Simulation summary

According to hybrid DFT (HSE06), S on Si's site in diamond cubic Si (space group Fd-3m) (charge +1, spin 1/2, about C3v symmetry, nucleus: Si with 4 Si at 2.36 Å, 5.87 Å from the atom with the most spin, mean of 9 alike) has a Voronoi spin population of the atom of 0.006 electrons, a s-projected spin magnetization within the atom's PAW sphere of 0.001 electrons and a PAW-sphere p spin population of the atom of 0.001 electrons.